First-principles data

| Crystal | Symmetry | Theory | Remark | Highest phonon wavenumber at q = 0 (without LO–TO splitting) [cm-1] |
|---|---|---|---|---|
| GaPSe3S | P1 | r2SCAN+rVV10 | without LO-TO splitting | 510 |